Ag4Cu5 (space group P-1), (001) face, 17.5 Å thin film / EV93 / DOS near E_F (about ±0.2 eV): 0.303 states/eV per atom
Pb3O4 (space group P42/mbc), Mo substituting for Pb (3-fold site), 1 in 12 / HSE / theoretical maximum gap around the Fermi energy: 2.062 eV / theoretical energy gap between occupied and unoccupied states: 2.062 eV [experiment: Pb3O4 (P42/mbc): band gap = 2.1 eV (n-type)]
CsMgTlCl6 (space group P312), (11-20) surface, 13.3 Å film / GGA-PBEsol / surface energy per unit area: 0.16 J/m²
CaBi2S4, neutral S vacancy (V(S)) (6-fold site) in a sheet, supercell size: 28 atoms / r2SCAN+D3(BJ)-ATM (remark: doubtful) / EA: 5.10 eV